Calculated properties

Q: What does RPA@r2SCAN give for BiInS2 in R-3m, No. 166?
A: The E_f is -0.58 eV per atom.

Q: What does LDA give for MgSnSe2 in P-6m2?
A: The cell volume per atom is 27.8 Å^3/atom.

Q: What does PBEsol give for FeO3Sc in R-3c, No. 167?
A: The E_f is -2.29 eV per atom.

Task: estimate the AM05 result for Al5Mn4Ni in P4/mmm, No. 123 (remark: doubtful: it includes the strain energy of another functional's geometry).
Answer: E_f -0.30 eV per atom

Task: estimate the MACE-MPA-0+D3(BJ) (machine-learned potential) result for Hg2Zn5Te7 in I-4m2.
Answer: E_f -0.29 eV per atom

Q: What does PBEsol give for Ru2Al2Co in R3m (remark: doubtful)?
A: The average DOS within approximately ±0.2 eV of the Fermi level is 0.916 states/eV per atom and the largest single-site spin moment (m_max) is 0.790 Bohr magnetons.

Task: estimate the optB88-vdW result for Ti2IrPtCu2Al2 in P-4m2.
Answer: cell volume per atom 14.4 Å^3/atom

Q: What does PBEsol give for V6Cr5Al in Immm?
A: The cell volume per atom is 12.2 Å^3/atom.

Q: What does PBEsol+U give for AlF6NiTl in P312, No. 149 (+3.6% biaxial strain in the (0001) plane)?
A: The conduction-band effective mass is 4.19 m₀.

Task: estimate the r2SCAN result for AgAsIn2S2 in I-4m2, No. 119 (remark: doubtful: the gap is so narrow that the bands may be inverted).
Answer: conduction-band effective mass 0.05 m₀

Task: estimate the LDA result for Li2PtH6 in Fm-3m (+1% uniaxial strain along [110]).
Answer: cell volume per atom 7.7 Å^3/atom

Task: estimate the r2SCAN+D3(BJ) result for HfSSe5Sn2 in P3m1, No. 156 (+0.75% uniaxial strain along [1-100]).
Answer: hole effective mass m_h* harmonically averaged over directions 0.599 m₀, E_strained − E_unstrained 0.477 meV/atom and uniaxial stress σ (positive in tension) 0.838 GPa